{"compound": "c-boron nitride", "system": "Ti_B, charge +1, atom: B with 4 N at 1.53 to 1.57 Å, 2.6 Å from the defect", "method": "HSE06 ΔSCF on r2SCAN geometries", "remark": "such values missed their lab check, which had only other elements", "B 1s core-level shift relative to the perfect crystal [eV]": 0.82}
{"compound": "H–Si(100)(2×1) with one Si–H bond per dimer atom", "system": "B atom (in B2H5; bonded to 3 H and B, and to Si of the surface) of the adsorbed product of the step Si-H* + B2H6 → Si-B2H5* + H2, surface coverage 0.85 nm⁻²", "method": "r2SCAN ΔSCF on r2SCAN+rVV10 geometries", "remark": "not checked against measurements; the product may have lower forms; less sure, as electrons probably drifted into a level that the hole pulls down", "B 1s XPS chemical shift referenced to the B atom bonded to B and 4 H in the free B2H6 molecule [eV]": -2.23, "relaxation contribution to the B 1s chemical shift, referenced to boron bonded to 4 H and one B in the free B2H6 molecule [eV]": -2.71}
{"compound": "wurtzite gallium nitride", "system": "B_Ga–F_N complex, charge 0, atom: B with 1 F at 1.44 Å and 3 N at 1.61 Å, part of the defect", "method": "HSE06 ΔSCF on r2SCAN geometries", "remark": "such values missed their lab check, which had only other elements", "B 1s binding energy minus that of boron substituting for gallium in charge state 0 [eV]": 0.33}
{"compound": "α-cristobalite SiO2(101) with 4.9 single silanols per nm²", "system": "B atom (in BCl3HHfO2; bonded to 2 O, and to O of the surface) of the adsorbed product of the step B-O-H* + HfCl4 → B-O-HfCl3* + HCl (earlier: BCl3 binds at O-H and loses Cl as HCl, then H2O replaces the grafted group's Cl with OH, releasing HCl (twice)), coverage 0.61 per nm²", "method": "PBEsol ΔSCF on r2SCAN+rVV10 geometries", "remark": "not checked against measurements; the product may have lower forms", "ΔBE(B 1s) vs. gas-phase BCl3 (reference B bonded to 3 Cl) [eV]": -1.22}
{"compound": "NH2/NH-terminated β-Si3N4(0001) with 6.0 NH2 nm⁻² and 6.0 NH nm⁻²", "system": "B atom (in B2H5; bonded to 3 H and B, and to N of the surface; one of 2 alike) of the adsorbed product of the step N-H* + B2H6 → N-B2H5* + H2, surface coverage 0.67 nm⁻²", "method": "HSE06 ΔSCF on r2SCAN+rVV10 geometries", "remark": "not checked against measurements; the product may have lower forms", "B 1s XPS chemical shift referenced to the B atom bonded to B and 4 H in the free B2H6 molecule [eV]": -3.14}
{"compound": "wurtzite aluminum nitride", "space_group": "P6_3mc, no. 186", "system": "B_Al–V_N complex, charge +3, atom: B with 3 N at 1.52 to 1.53 Å, part of the defect", "method": "r2SCAN ΔSCF", "remark": "such values missed their lab check, which had only other elements", "B 1s binding energy minus that of boron substituting for aluminum in charge state 0 [eV]": 1.39, "initial-state contribution to the B 1s core-level shift relative to substitutional B on the Al site in charge state 0 [eV]": 1.17, "B 1s XPS shift due to final-state effects (referenced to boron substituting for aluminum in the 0 charge state) [eV]": 0.22}